| Crystal | Case | Functional | Remark | Result |
|---|---|---|---|---|
| a-Al2O3 (7.2 OH/nm²) | reaction O-H* + MoCp2H2 → O-MoH2(C5H5)* + CpH (MoCp2H2 = bis(cyclopentadienyl)dihydridomolybdenum), supercell area 1.11 nm², p_gas = 10 Pa | transition-state theory on rev-vdW-DF2//r2SCAN+rVV10 | this method missed its lab check on sticking probabilities; one patch of a glass that a learned potential made; the slab has a lower form | log10 of the net rate per site in s⁻¹ at 150 °C, ignoring competing reactions -8.0; log10 of the net rate per site in s⁻¹ at 250 °C, ignoring competing reactions -6.6; log10 of the net rate per site in s⁻¹ at 350 °C, ignoring competing reactions -5.7; log10 of the net rate per site in s⁻¹ at 450 °C, ignoring competing reactions -5.0 |
| amorphous SiO2 with 4.1 OH per nm² | reaction [CH3O3S]* + Ru(tmm)(CO)3 → [CH3O3S]Ru(tmm)(CO)2* + CO (Ru(tmm)(CO)3 = tricarbonyl(trimethylenemethane)ruthenium) at a full inhibitor layer of methanesulfonic acid (bound by MeSO3H + OH* → CH3SO3* + H2O; 3.4 per nm²), 1.45 nm² cell, gas at 10 Pa | transition-state theory on ωB97M-V//r2SCAN+rVV10 | not checked against measurements; from a constrained structure, not a true saddle; one patch of a glass that a learned potential made; the slab has a lower form; with estimated vibrations | log10 of the net rate per site in s⁻¹ at 150 °C, ignoring competing reactions -21.0; log10 of the net rate per site in s⁻¹ at 250 °C, ignoring competing reactions -17.4; log10 of the net rate per site in s⁻¹ at 350 °C, ignoring competing reactions -14.8 |
| a-Si3N4 surface bearing 4.3 NH2 groups and 4.3 NH groups per nm² | reaction [C2H3O2]* + WCl5 → Cl* + [C2H3O2]WCl4 at a full inhibitor layer of acetic acid (bound by AcOH + NH2* → C2H3O2* + NH3; 4.3 per nm²), supercell area 1.16 nm², p_gas = 10 Pa | transition-state theory on optB88-vdW//r2SCAN+rVV10 | not checked against measurements; its edge-sharing tetrahedra may be unusually reactive; one patch of a glass that a learned potential made; the slab has a lower form; with estimated vibrations | log10 of the net rate per site in s⁻¹ at 250 °C, ignoring competing reactions -2.7; log10 of the net rate per site in s⁻¹ at 400 °C, ignoring competing reactions -2.2; log10 of the net rate per site in s⁻¹ at 550 °C, ignoring competing reactions -1.9 |
| amorphous HfO2 with 6.7 OH per nm² | reaction [C4H4N]* + HfCp(NMe2)3 → NMe2* + [C4H4N]Hf(C5H5)(NMe2)2 (HfCp(NMe2)3 = (cyclopentadienyl)tris(dimethylamido)hafnium) at a full inhibitor layer of pyrrole (bound by pyrrole + OH* → C4H4N* + H2O; 3.3 per nm²), less one molecule per cell,, 1.19 nm² cell, gas at 10 Pa | transition-state theory on r2SCAN+rVV10 | not checked against measurements; from a constrained structure, not a true saddle; one patch of a glass that a learned potential made; with estimated vibrations | log10 of the net rate per site in s⁻¹ at 150 °C, ignoring competing reactions -3.9; log10 of the net rate per site in s⁻¹ at 250 °C, ignoring competing reactions -3.8; log10 of the net rate per site in s⁻¹ at 350 °C, ignoring competing reactions -4.0 |